ωB97X-D3(BJ) predicts that gaseous CH3CH2OSiH2NHSiH2NH2 has a dipole moment μ of 2.28 D.

r2SCAN+rVV10 predicts that monoclinic Hf₀.₅Zr₀.₅O₂ (P21/c) with uncompensated O vacancies on 1.56% of O sites (fully relaxed, single Hf₁₆Zr₁₆O₆₃ SQS) (remark: not checked against measurements) has an average clamped static dielectric constant of 18.5, a mean optical dielectric constant of 4.91, a minimum principal value of the static relative permittivity tensor at fixed strain of 15.0, an intermediate principal static dielectric constant (strain-clamped) of 19.4 and a largest principal static relative permittivity ε^S of 21.2.

PBE0-D3(BJ)//ωB97X-D3(BJ) predicts that the gas-phase dissociative electron attachment e⁻ + CF3CF=CH2 → CF3 + CH2=CF⁻ (parent molecule: 2,3,3,3-tetrafluoropropene) (remark: not checked against measurements) has a reaction threshold energy from thermochemistry at 0 K of 3.09 eV.

r2SCAN-D4/SMD//B3LYP-D4 with no outer waters and a literature proton hydration energy gives [Zr(OH)₄(H₂O)₂](aq) + NCS⁻(aq) + H⁺(aq) ⇌ [Zr(NCS)(OH)₃(H₂O)₂](aq) + H₂O (ligand, in any protonation state: thiocyanate) (remark: not checked against measurements, and ωB97M-V/SMD's mean absolute error on binding constants is 8.1 log units) a log K at 25 °C of 10.5.

r2SCAN+rVV10 gives the tetragonal (P42/nmc) phase of ZrO₂ with cation-site Ga on 12.5% of cation sites and anion-site F on 6.25% of anion sites (fully relaxed, single Zr₂₈Ga₄O₆₀F₄ SQS) an average Bader charge per Ga atom of 2.01 e, an average Bader charge per Zr atom of 2.69 e, an average Bader charge per O atom of -1.34 e and an average Bader charge per F atom of -0.81 e.

RPBE//rev-vdW-DF2 gives the reaction MoH2Cp2* → MoH2(cyclo[CCHCHCHCH])(Cp)* + H* on Mo(110) precovered with 1.1 (Cp) per nm² (periodic surface cell of 1.75 square nanometres) (remark: it may split as it lands) a transition-state energy relative to the adsorbed reactant of 0.94 eV.

PBE0-D3(BJ)//ωB97X-D3(BJ) gives the gas-phase dissociative ionization e⁻ + SnCl2(thf) → SnCl(thf)⁺ + Cl + 2 e⁻ (thf: tetrahydrofuran) (remark: not checked against measurements) a reaction threshold energy from thermochemistry at 0 K of 9.99 eV.

ωB97M-V//r2SCAN+rVV10 predicts that HfI4 adsorbed on fluorinated α-Al2O3(0001), with 15.3 bridging F per nm² (coverage 0.73 per nm², intact) (remark: not checked against measurements) has an Ead (negative values indicate attraction to the surface) of -0.53 eV.

r2SCAN+rVV10 gives an unsupported 8-cation-layer ZrO₂ (110) slab cleaved from the monoclinic P21/c phase (HF uptake: 3 per 39 Å² per face) (remark: not checked against measurements) a surface stress fxx (x along the 5.29 Å cell edge, tensile > 0) of 0.68 N/m, a surface stress perpendicular to the 5.29 Å cell edge (tensile positive) of 0.00 N/m and a surface shear stress magnitude along the 5.29 Å cell vector of 0.21 N/m.

harmonic transition-state theory on optB88-vdW//rev-vdW-DF2 predicts that the reaction Al(N(CH3)3)* → Al* + N(CH3)3* on Ru(0001) (remark: the same calculation in rev-vdW-DF2 missed its lab check on barriers) has a log10 of the rate constant of the forward reaction in s⁻¹ at 200 °C of 2.4, a log10 of the rate constant of the forward reaction in s⁻¹ at 300 °C of 4.3, a log10 of the rate constant of the forward reaction in s⁻¹ at 400 °C of 5.7 and a log10 of the reverse rate constant in s⁻¹ at 300 °C, per site at unit coverages of 7.2.

r2SCAN+rVV10 predicts that the reaction Si-CH3 + H2 → Si-H + CH4 of one molecule with one Si-CH3 bond in hydrogenated amorphous silicon carbonitride (SiCN:H) with 39% H (modelled as Si36N22C28H54) (at one 1.87 Å bond picked for a low transition state, with the attacked Si bonded to 2 N and 2 C, and the leaving C to 3 H and 1 Si at angles of 109°, 110° and 114° to the bond, with the molecule beside it, before it reacts) (remark: the glass is a bond-switching model) has a r(Si_attacked–C_leaving) of 1.87 Å, a Si–H distance (attacked atom to the molecule's attacking atom) of 3.19 Å, a distance between the attacking H of the molecule and the transferred H of 0.75 Å and a distance d(C–H) between the leaving and transferred atoms of 3.36 Å.

LAK on r2SCAN geometries predicts that an O atom (bonded to 3 In; 2.94 Å from the defect) at an O vacancy holding one H (charge -1; as H on metal; the missing O was bonded to 1 In, 1 Ga and 2 Zn; nearest metals In at 1.4 Å, In at 2.1 Å, In at 2.1 Å, Zn at 3.0 Å and Ga at 3.4 Å) in amorphous In-Ga-Zn oxide (In:Ga:Zn = 4:2:3) (remark: such values missed their lab check; a learned potential made the glass; metals trap two of the electrons, and in HSE06 such forms are almost never as stable as charge +1) has a ¹⁷O quadrupolar coupling constant C_Q of 4.06 MHz.